Calculated properties

crystal & space group & method & remark & calculated band-gap energy [eV] & experimental value \\
\hline
CuPt-ordered InGaP$_2$ & No. 160 & DD-RSH-CAM with spin-orbit coupling & - & 1.53 & band gap = 1.8 eV (spontaneously ordered sample, approximate value) \\
W$_2$SmLiO$_8$ & P-1 & HSE06 & 4f levels left out & 4.97 & - \\